First-principles data

With GAM, we obtain for wurtz-kesterite Ag2FeSiS4 (up-up-down-down spin configuration) a total magnetic moment per atom of 0.0 μB per atom. Calculations on orthorhombic CrTiF5 [Immm] with PBEsol yield a total magnetic moment per atom of 0.7 μB per atom. In experiments on CrTiF5 (C2/c), the saturation moment per atom is 0.254 μB. With LDA, we obtain for tetragonal CaMn2P2 [I4/mmm] (+1% (001) biaxial strain, out-of-plane dimension fixed) a total magnetic moment per atom of 0.3 μB per atom. Calculations on tetragonal Mn2NiAl3 [P4/mmm] with LAK yield a total magnetic moment per atom of 0.9 μB per atom. With MGGAC, we obtain for rhombohedral ScCr2AlO6 [R3] (+1.6% uniaxial deformation along [0001], cell otherwise fixed) a total magnetic moment per atom of 0.6 μB per atom. With r²SCAN, we obtain for monoclinic EuTaSe4 [C2/c] a total magnetic moment per atom of 1.1 μB per atom. Calculations on monoclinic Ti2NbVO8 [P2/m] (biaxially strained by +0.5% in the (001) plane) with HSE06 yield a total magnetic moment per atom of 0.2 μB per atom. With PBEsol, we obtain for Ru4CoAu4 [I4/mmm] (-3.6% biaxial strain in the (100) plane) a total magnetic moment per atom of 0.3 μB per atom.